Simulation summary

According to DFT (r2SCAN), a Cr-for-Mn substitution in rhombohedral Ag₄Mn₃Te₈ in R3̄m (1 in 6) has a cell parameter a of 8.157 Å, a length of lattice vector c of 21.09 Å, an average distance from the dopant site to its 6 nearest neighbors of 2.753 Å and an atomic volume change ΔΩ/Ω_0 of -0.284 %. According to DFT (r2SCAN), trigonal La₃Rh₂In₃ in P31m has a cell parameter a of 7.707 Å and a length of lattice vector c of 3.992 Å. According to DFT (r2SCAN), Pb substituting for Ga in Ta10Ga6C in P-31m (1 in 12) has a cell parameter a of 7.740 Å, a length of lattice vector c of 5.269 Å, an average distance from the dopant site to its 12 nearest neighbors of 2.935 Å and an atomic volume change ΔΩ/Ω_0 of 1.713 %. At the DFT (r2SCAN) level, a Se-for-As substitution (site 4 of 4) in monoclinic Ga₂Al₂PAs₃ in Cm (1 in 12) shows a cell parameter a of 11.19 Å, a b lattice parameter of 7.993 Å, a length of lattice vector c of 9.730 Å, an average distance from the dopant site to its 4 nearest neighbors of 2.552 Å and an atomic volume change ΔΩ/Ω_0 of 0.203 %.